Calculated properties

crystal; system; functional; remark; log10 of the zero-point-corrected forward rate per second (at 125 °C); log10 of the zero-point-corrected forward rate per second (at 400 °C); log10 of the zero-point-corrected reverse rate per second (at 125 °C); log10 of the zero-point-corrected reverse rate per second (at 400 °C)
Si_2O≡Si dangling bond near the Si(001)/HfSiO4 interface; 0.6 Å into the Si from interface 2, the lower (001) face of Si against HfSiO4, total charge 0, reaction: Si-H + H2O → Si-OH + H2; HSE06 + transition-state theory with a kT/h prefactor; "one path at one site in one model; not checked against measurements"; -5.7; 2.1; -4.9; 2.6